Simulation summary

Compound; Symmetry; Case; Functional; ion-clamped dielectric constant passed to AMSET
Ag₂HgGeS₄; Pc, #7; -; perturbation theory (r2SCAN); 7.3
Zn2SiS4; I-4; temperature: 600, bands: hse06, carriers: holes, doping: 19; perturbation theory (r2SCAN); 5.3
Bi3ScS6; R-3; -; perturbation theory (r2SCAN); 9.3
Ge₃As₂P; C2/m, #12; -; perturbation theory (r2SCAN); 12.2